First-principles data

We ran DD-PBE0 on HSE06 geometries on a complex of the In vacancy and a Si atom occupying a Ga lattice site in monoclinic InGaZnO<sub>4</sub> (IGZO) (space group P2/m) (Ga and Zn ordered in rows, charge -1, spin 1/2, on the In site with 6 O at a mean 2.19 Å, about C1 symmetry, nucleus: In with 6 O at 2.09 to 2.25 Å, 2.24 Å from the atom with the most spin) and found that its C<sub>Q</sub>(¹¹⁵In) is 164 MHz and its spin-up minus spin-down electron count in the atom's Voronoi cell is -0.005 electrons.
We ran r2SCAN on HSE06 geometries on a Ca atom occupying an In lattice site in bixbyite indium(III) oxide (charge +1, spin 1, on the In site with 6 O at a mean 2.18 Å, about Ci symmetry, nucleus: In with 6 O at 2.12 to 2.32 Å, 4.81 Å from the atom with the most spin, mean of 2 alike) (remark: a lower, rearranged state exists) and found that its C<sub>Q</sub>(¹¹⁵In) is -88.2 MHz and its spin-up minus spin-down electron count in the atom's Voronoi cell is 0.000 electrons.